First-principles data

Q: What does PBEsol give for Co<sub>5</sub>Mo<sub>3</sub> in R32 (at the lattice parameters of W<sub>5</sub>Mo<sub>3</sub>)?
A: The mean distance to the closest neighbouring atom is 2.530 Å and the average distance from the Co site to its first coordination shell is 2.854 Å.

Q: What does r2SCAN give for Ta<sub>2</sub>Al<sub>3</sub>C<sub>4</sub> in P6<sub>3</sub>/mmc (+2% uniaxial deformation along [1-100], cell otherwise fixed)?
A: The mean distance to the closest neighbouring atom is 2.063 Å, the shortest Ta–neighbor distance in the first coordination shell is 2.215 Å and the d<sub>max</sub> from Ta to its first coordination shell is 2.493 Å.

Q: What does r2SCAN give for Pb2ZrSnSe6 in Cm (+2.25% shear strain between [100] and [010])?
A: The mean distance to the closest neighbouring atom is 2.595 Å, the shortest Sn–neighbor distance in the first coordination shell is 2.479 Å and the d<sub>max</sub> from Sn to its first coordination shell is 2.634 Å.

Task: estimate the PBEsol result for Ga4Al3P7 in Cm (on the lattice of Ga4Al3As7).
Answer: mean distance to the closest neighbouring atom 2.454 Å and P-site bond length averaged over the 4 nearest neighbours 2.456 Å

Q: What does PBE+D3(BJ) give for a sheet of VMo3SeTe7?
A: The mean distance to the closest neighbouring atom is 2.689 Å, the thickness t measured between outermost atomic centres is 10.54 Å, the cell length a is 3.385 Å, the b-axis lattice constant is 6.248 Å and the V-site bond length averaged over the 8 nearest neighbours is 2.729 Å.

Task: estimate the PBE result for ordered Hf<sub>0.5</sub>Ti<sub>0.5</sub>Si<sub>2</sub> in Amm2 (-3.6% biaxial strain parallel to (010), zero out-of-plane strain).
Answer: mean distance to the closest neighbouring atom 2.488 Å, shortest Hf–neighbor distance in the first coordination shell 2.614 Å and d<sub>max</sub> from Hf to its first coordination shell 2.951 Å

Q: What does PBE give for ordered Ca<sub>0.5</sub>Ba<sub>0.5</sub>SnO<sub>3</sub> in P4/mmm (at the lattice parameters of CaBaTi<sub>2</sub>O<sub>6</sub>)?
A: The mean distance to the closest neighbouring atom is 2.130 Å and the Sn-site bond length averaged over the 6 nearest neighbours is 1.981 Å.

Task: estimate the PBEsol result for alpha-PbF<sub>2</sub> (+3.6% biaxial strain parallel to (001), zero out-of-plane strain).
Answer: mean distance to the closest neighbouring atom 2.413 Å, shortest F–neighbor distance in the first coordination shell 2.374 Å and d<sub>max</sub> from F to its first coordination shell 2.661 Å

Q: What does PBE give for SnGe<sub>2</sub>SeTe<sub>2</sub> in Imm2 (+3.6% biaxial strain parallel to (001), zero out-of-plane strain)?
A: The mean distance to the closest neighbouring atom is 2.856 Å, the shortest Ge–neighbor distance in the first coordination shell is 2.849 Å and the d<sub>max</sub> from Ge to its first coordination shell is 3.411 Å.

Q: What does PBEsol give for ZnNi<sub>3</sub>O<sub>4</sub> in R-3m (+2% biaxial strain parallel to (0001), zero out-of-plane strain)?
A: The mean distance to the closest neighbouring atom is 2.108 Å, the shortest Ni–neighbor distance in the first coordination shell is 2.108 Å and the d<sub>max</sub> from Ni to its first coordination shell is 2.108 Å.

Task: estimate the PBE result for MgGeSn<sub>2</sub>N<sub>4</sub> in C2 (sheared by +4.5% between the [001] and [010] axes).
Answer: mean distance to the closest neighbouring atom 2.041 Å

Q: What does PBE give for InGaPSb in R3m (on the lattice of InGaAsSb)?
A: The mean distance to the closest neighbouring atom is 2.557 Å and the P-site bond length averaged over the 4 nearest neighbours is 2.609 Å.

Task: estimate the PBE result for Mg<sub>2</sub>AsCl in R3m (+2.25% uniaxial deformation along [0001], cell otherwise fixed).
Answer: mean distance to the closest neighbouring atom 2.556 Å, shortest As–neighbor distance in the first coordination shell 2.481 Å and d<sub>max</sub> from As to its first coordination shell 2.547 Å

Task: estimate the PBEsol result for TlAsI<sub>4</sub> in Cmmm (at the lattice parameters of TlSbI<sub>4</sub>).
Answer: mean distance to the closest neighbouring atom 2.975 Å and As-site bond length averaged over the 6 nearest neighbours 2.903 Å

Task: estimate the PBEsol result for μ-Mo<sub>6</sub>Co<sub>7</sub> (+1.6% biaxial strain parallel to (0001), zero out-of-plane strain).
Answer: mean distance to the closest neighbouring atom 2.468 Å, shortest Mo–neighbor distance in the first coordination shell 2.496 Å and d<sub>max</sub> from Mo to its first coordination shell 3.027 Å

Q: What does PBEsol give for PaCl4 in I41/amd (on the lattice of PaBr4)?
A: The mean distance to the closest neighbouring atom is 2.719 Å and the average distance from the Cl site to its first coordination shell is 2.719 Å.

Task: estimate the PBEsol result for InAlO3 in R32 (+1% biaxial strain in the (0001) plane, other dimensions held).
Answer: mean distance to the closest neighbouring atom 1.986 Å, shortest In–neighbor distance in the first coordination shell 2.093 Å and d<sub>max</sub> from In to its first coordination shell 2.300 Å

Task: estimate the LDA result for ordered AlIn<sub>0.5</sub>Ga<sub>0.5</sub>O<sub>3</sub> in P-3m1 (at the lattice parameters of Sc<sub>2</sub>InGaO<sub>6</sub>).
Answer: mean distance to the closest neighbouring atom 2.011 Å and Al-site bond length averaged over the 5 nearest neighbours 1.956 Å

Task: estimate the PBEsol result for FeCo<sub>2</sub> in R3m (+3% biaxial strain parallel to (10-10), zero out-of-plane strain).
Answer: mean distance to the closest neighbouring atom 2.420 Å, shortest Fe–neighbor distance in the first coordination shell 2.304 Å and d<sub>max</sub> from Fe to its first coordination shell 2.877 Å

Task: estimate the PBEsol result for RuIrCo<sub>2</sub> in P4/mmm (at the lattice parameters of TaIrCo<sub>2</sub>).
Answer: mean distance to the closest neighbouring atom 2.612 Å and Ru-site bond length averaged over the 12 nearest neighbours 2.618 Å

Q: What does PBEsol give for ZnSnPSb in I2<sub>1</sub>2<sub>1</sub>2<sub>1</sub> (at the lattice parameters of ZnSnPAs)?
A: The mean distance to the closest neighbouring atom is 2.395 Å and the Sb-site bond length averaged over the 4 nearest neighbours is 2.606 Å.

Q: What does PBEsol give for BaFeO<sub>3</sub> in Pm-3m (at the lattice parameters of SrFeO<sub>3</sub>)?
A: The mean distance to the closest neighbouring atom is 2.055 Å and the Ba-site bond length averaged over the 12 nearest neighbours is 2.684 Å.

Q: What does r2SCAN give for ordered Sr<sub>0.5</sub>Ca<sub>0.5</sub>SnO<sub>3</sub> in P4/mmm (at the lattice parameters of SrPbSn<sub>2</sub>O<sub>6</sub>)?
A: The mean distance to the closest neighbouring atom is 2.200 Å and the Ca-site bond length averaged over the 12 nearest neighbours is 2.865 Å.

Q: What does PBEsol give for NaMnO<sub>2</sub> in P-1 (-3.6% biaxial strain parallel to (001), zero out-of-plane strain)?
A: The mean distance to the closest neighbouring atom is 1.979 Å, the shortest Na–neighbor distance in the first coordination shell is 2.272 Å and the d<sub>max</sub> from Na to its first coordination shell is 2.364 Å.

Q: What does LDA give for BiInO<sub>2</sub>Te in I4mm (at the lattice parameters of BiInO<sub>2</sub>Se)?
A: The mean distance to the closest neighbouring atom is 2.380 Å and the Te-site bond length averaged over the 21 nearest neighbours is 3.483 Å.

Q: What does r2SCAN give for Ti<sub>7</sub>C<sub>3</sub>N<sub>4</sub> in R3m (+1.5% biaxial strain parallel to (11-20), zero out-of-plane strain)?
A: The mean distance to the closest neighbouring atom is 2.140 Å, the shortest Ti–neighbor distance in the first coordination shell is 2.124 Å and the d<sub>max</sub> from Ti to its first coordination shell is 2.210 Å.

Task: estimate the r2SCAN result for ordered Cd<sub>2</sub>P<sub>3</sub>I<sub>0.5</sub>Cl<sub>0.5</sub> in C2 (+1.6% biaxial strain parallel to (010), zero out-of-plane strain).
Answer: mean distance to the closest neighbouring atom 2.448 Å, shortest P–neighbor distance in the first coordination shell 2.195 Å and d<sub>max</sub> from P to its first coordination shell 2.209 Å

Q: What does r2SCAN give for HfMo<sub>2</sub>N<sub>3</sub> in C2/m (+1.6% uniaxial deformation along [010], cell otherwise fixed)?
A: The mean distance to the closest neighbouring atom is 2.194 Å, the shortest Hf–neighbor distance in the first coordination shell is 2.189 Å and the d<sub>max</sub> from Hf to its first coordination shell is 2.287 Å.

Task: estimate the PBE+D3(BJ) result for TaAsBr in P-3m1 (on the lattice of TaPBr).
Answer: mean distance to the closest neighbouring atom 2.613 Å and As-site bond length averaged over the 6 nearest neighbours 2.707 Å

Task: estimate the PBE result for MoNbSe<sub>4</sub> in Cmmm (at the lattice parameters of MoVSe<sub>4</sub>).
Answer: mean distance to the closest neighbouring atom 2.474 Å and Nb-site bond length averaged over the 6 nearest neighbours 2.518 Å

Task: estimate the PBE result for WTiO<sub>4</sub> in I-4m2 (sheared by +1.2% between the [100] and [001] axes).
Answer: mean distance to the closest neighbouring atom 1.970 Å, shortest W–neighbor distance in the first coordination shell 1.968 Å and d<sub>max</sub> from W to its first coordination shell 2.062 Å

Task: estimate the PBEsol result for HfWN2 in P-6m2 (+2.25% shear strain between [0001] and [11-20]).
Answer: mean distance to the closest neighbouring atom 2.158 Å, shortest Hf–neighbor distance in the first coordination shell 2.265 Å and d<sub>max</sub> from Hf to its first coordination shell 2.323 Å